Calculations on the recoil ejection of Si(OH)2 from the surface of amorphous SiO2 with 2.1 OSiMe3 and 2.1 OH groups per nm² (one trajectory at 0 K in a 1.45 nm² cell, Si(OH)2 recoiling as a unit along the outward normal with 17.43 eV, with 2 Si-O bonds to the surface and Si 4.83 Å under the highest atom, departing fragment: kicked atoms with clinging ligands, less any broken away) with r2SCAN molecular dynamics (remark: may be off, as the trajectory didn't conserve energy well; a learned potential made the glass) yield a F_restore on the departing fragment, t = 340.7 fs of -0.86 eV/Å, a F_restore on the departing fragment, t = 395.72 fs of 0.81 eV/Å, a F_restore on the departing fragment, t = 454.26 fs of -0.85 eV/Å and a F_restore on the departing fragment, t = 501.87 fs of 0.49 eV/Å.
Calculations on the recoil ejection of HfF from the surface of fluorinated monoclinic HfO2(001), with 7.6 bridging F per nm², then modified (added HF: 0.9 per nm²) (E_recoil = 14.12 eV applied to HfF as a whole along the outward surface normal, 4 Hf-O and 2 Hf-F surface bonds, Hf 1.74 Å below the topmost atom, 1.06 nm² cell, 0 K, single trajectory, desorbing fragment = kicked atoms and any ligands dragged along, minus those lost) with r2SCAN molecular dynamics (remark: may be off, as the trajectory didn't conserve energy well) yield a F_restore on the departing fragment, t = 155.8 fs of 0.12 eV/Å, a F_restore on the departing fragment, t = 193.3 fs of -0.58 eV/Å, a F_restore on the departing fragment, t = 226.3 fs of -0.85 eV/Å, a F_restore on the departing fragment, t = 259.3 fs of 1.33 eV/Å, a F_restore on the departing fragment, t = 295.3 fs of 1.96 eV/Å and a F_restore on the departing fragment, t = 337.29 fs of 0.68 eV/Å.
Calculations on the recoil ejection of F from the surface of HF-treated Si(111) (starting termination of one H per top Si, uptake of 2.6 HF per nm²) (kick along the outward normal to the F atom, which has 1 F-Si bond to the surface and is outermost, 1.15 nm² cell at 0 K, one trajectory after a recoil of 4.881 eV, the departing fragment being the kicked atoms with any ligands that hung on them, less any that have broken away) with r2SCAN molecular dynamics yield a F_restore on the departing fragment, t = 7.88 fs of 3.06 eV/Å, a F_restore on the departing fragment, t = 16.75 fs of 4.00 eV/Å, a F_restore on the departing fragment, t = 33.25 fs of 3.08 eV/Å, a F_restore on the departing fragment, t = 55.75 fs of 2.98 eV/Å and a F_restore on the departing fragment, t = 142.75 fs of 1.82 eV/Å.
Calculations on the recoil ejection of GeF from the surface of fluorinated rutile GeO2(110), with 5.6 terminal F and 5.6 bridging F per nm² (GeF (bridging ligands included) given a 18.0 eV kick normal to and out of the surface, 4 Ge-O, 1 Ge-F and 1 F-Ge bonds to the surface, Ge lying 1.96 Å below the top atom, 1.07 nm² lateral cell, 0 K, one MD run, desorbing fragment = kicked atoms with retained ligands, minus any that broke loose) with r2SCAN molecular dynamics yield a F_restore on the departing fragment, t = 101.33 fs of -0.54 eV/Å.
With r2SCAN molecular dynamics, we obtain for the recoil ejection of MoO from the surface of Mo(110), with half a layer of O in threefold hollows (2×1), then modified (added F: 7.2 per nm²) (kick along the outward normal to the group MoO as a whole with ligands that it shared with its neighbours, which has 10 Mo-Mo, 1 Mo-F, 1 Mo-O and 2 O-Mo bonds to the surface and whose Mo lies 1.42 Å below the highest atom, 1.12 nm² cell at 0 K, one trajectory after a recoil of 15.35 eV, the departing fragment being the kicked atoms with any ligands that hung on them, less any that have broken away) a F_restore on the departing fragment, t = 10.19 fs of 9.71 eV/Å, a F_restore on the departing fragment, t = 22 fs of 3.45 eV/Å, a F_restore on the departing fragment, t = 36.86 fs of 1.78 eV/Å, a F_restore on the departing fragment, t = 50.81 fs of 3.05 eV/Å, a F_restore on the departing fragment, t = 65.5 fs of 3.60 eV/Å and a F_restore on the departing fragment, t = 84.01 fs of 1.29 eV/Å.
With r2SCAN molecular dynamics, we obtain for the recoil ejection of Cu from the surface of clean Cu(111) surface after addition of 1.5 H/nm² (kick along the outward normal to the Cu atom, which has 9 Cu-Cu and 1 Cu-H bonds to the surface and lies 0.96 Å below the highest atom, 0.66 nm² cell at 0 K, one trajectory after a recoil of 4.851 eV, the departing fragment being the kicked atoms with any ligands that hung on them, less any that have broken away) a F_restore on the departing fragment, t = 145.99 fs of 0.32 eV/Å and a F_restore on the departing fragment, t = 192.19 fs of 0.16 eV/Å.
With r2SCAN molecular dynamics, we obtain for the recoil ejection of InBr from the surface of initially bare amorphous InGaZnO4, then modified (O replaced by 2 Br: 3.4 per nm²) (kick along the outward normal to the group InBr as a whole, which has 3 In-O and 2 In-Br bonds to the surface and whose In lies 1.86 Å below the highest atom, 1.16 nm² cell at 0 K, one trajectory after a recoil of 8.879 eV, the departing fragment being the kicked atoms with any ligands that hung on them, less any that have broken away) (remark: a learned potential made the glass) a F_restore on the departing fragment, t = 20.04 fs of 3.17 eV/Å, a F_restore on the departing fragment, t = 38.04 fs of 3.40 eV/Å, a F_restore on the departing fragment, t = 59.04 fs of 3.09 eV/Å, a F_restore on the departing fragment, t = 86.04 fs of 2.32 eV/Å, a F_restore on the departing fragment, t = 116.04 fs of 1.68 eV/Å and a F_restore on the departing fragment, t = 152.04 fs of 1.06 eV/Å.
With r2SCAN molecular dynamics, we obtain for the recoil ejection of ZnF from the surface of rearranged form of fluorinated wurtzite ZnO(10-10), with F (kick along the outward normal to the group ZnF as a whole with ligands that it shared with its neighbours, which has 3 Zn-F, 1 Zn-O and 1 F-Zn bonds to the surface and whose Zn lies 1.34 Å below the highest atom, 1.34 nm² cell at 0 K, one trajectory after a recoil of 6.119 eV, the departing fragment being the kicked atoms with any ligands that hung on them, less any that have broken away) (remark: may be off, as the trajectory didn't conserve energy well) a F_restore on the departing fragment, t = 15.28 fs of 4.16 eV/Å, a F_restore on the departing fragment, t = 32.36 fs of 2.06 eV/Å, a F_restore on the departing fragment, t = 53.36 fs of 1.37 eV/Å, a F_restore on the departing fragment, t = 74.36 fs of 0.80 eV/Å, a F_restore on the departing fragment, t = 104.36 fs of 2.23 eV/Å and a F_restore on the departing fragment, t = 146.36 fs of 1.85 eV/Å.